First-principles data

1. tetragonal tantalum molybdenum nitride (TaMoN) (P4/nmm): PBEsol electronic DOS in a window of about ±0.2 eV centered on the Fermi energy 0.266 states/eV per atom
2. cubic potassium bismuth hafnium oxide (KBiHf2O6) (Fm-3m): r²SCAN calculated minimum direct band gap 1.203 eV
3. α-GeS, -1% biaxial strain in the (100) plane: HSE06@PBE calculated electronic band gap 1.39 eV; vs lab value: unstrained GeS (Pnma): band gap 1.6 eV
4. Ta3VO10 (Pm), at 5 GPa: PBEsol V/N 13.0 A^3/atom
5. rhombohedral Sn3SSe5 (R3), +1.5% biaxial strain in the (0001) plane: LAK directional harmonic mean hole mass ⟨1/m_h*⟩⁻¹ 0.551 m_0
6. orthorhombic lead hafnium titanium oxide (Pb3HfTi2O9) (Pmm2): MACE-MPA-0 (machine-learned potential) modulus of rigidity (Hill average) 21.33 GPa, modulus of elasticity (Hill average) 58.09 GPa
7. cubic SrCaHfSnO6 (F-43m): r²SCAN V/N 13.4 A^3/atom
8. K4PtPdF12 (R-3m): PBE mass density 3.733 g/cc, average nearest-neighbor distance 2.185 Å, lattice parameter a 5.996 Å, cell length c 29.39 Å, mean distance between the potassium site and the 12 closest atoms 3.003 Å